Computed values

Crystal  Symmetry  Case  Theory  Work function [eV]
AlAuNb  I4mm, no. 107  (100)-oriented surface, 8.9 Å thick  r²SCAN+SOC  3.91
CuPt2Co  P4/mmm, no. 123  (110)-oriented surface, 7.6 Å thick  HLE17  5.54